Computed values

- SrO [P4/nmm]: optB88-vdW (remark: doubtful: the cell is unstable against strain in DFT) c11 -86.25 GPa, c12 317.7 GPa, c13 -7.11 GPa, c33 89.89 GPa, c44 5.69 GPa
- InAuPdSn [F4̄3m]: PET-OMat-S (machine-learned potential) c11 55.52 GPa, c12 94.36 GPa, c44 9.42 GPa
- Co₂NBr [P4̄m2]: PET-MAD-S 1.6 (machine-learned potential) c11 181.9 GPa, c12 35.43 GPa, c13 69.84 GPa, c33 194.0 GPa, c44 -3.06 GPa
- ordered HgTe₀.₅S₀.₅ [R3̄m], at the lattice parameters of Pb₂TeS: PET-OMat-S (machine-learned potential) c11 21.11 GPa, c12 18.80 GPa, c13 7.88 GPa, c33 32.23 GPa, c44 -0.86 GPa
- CaSnO₂ [P4mm]: rev-vdW-DF2 (remark: doubtful: the cell is unstable against strain in DFT) c11 70.76 GPa, c12 76.57 GPa, c13 21.76 GPa, c33 23.58 GPa, c44 5.83 GPa
- TaGe [F-43m]: PET-OMAD-S (machine-learned potential) c11 113.8 GPa, c12 94.11 GPa, c44 -0.72 GPa
- TaCoAl₄ [R3̄m]: PET-OMat-S (machine-learned potential) c11 77.36 GPa, c12 110.9 GPa, c13 110.1 GPa, c33 165.1 GPa, c44 102.5 GPa
- IrAl₂ [I4/mmm]: MACE-MPA-0 (machine-learned potential) (remark: doubtful: the cell is unstable against strain in DFT) c11 111.4 GPa, c12 204.0 GPa, c13 119.4 GPa, c33 435.8 GPa, c44 141.0 GPa
- fcc In: PET-OMat-S (machine-learned potential) c11 26.90 GPa, c12 38.53 GPa, c44 21.21 GPa
- TiCoAl₂ [Fm3̄m]: GGA-PBE (remark: doubtful: the cell is unstable against strain in DFT) c11 109.2 GPa, c12 140.6 GPa, c44 40.39 GPa
- SiNbO₄ [R3̄m]: MACE-MPA-0 (machine-learned potential) c11 214.2 GPa, c12 278.9 GPa, c13 245.5 GPa, c33 424.1 GPa, c44 224.1 GPa
- LaScO₃ [P3m1]: PET-OMat-S (machine-learned potential) (remark: doubtful: the cell is unstable against strain in DFT) c11 178.1 GPa, c12 132.4 GPa, c13 57.23 GPa, c33 125.5 GPa, c44 54.94 GPa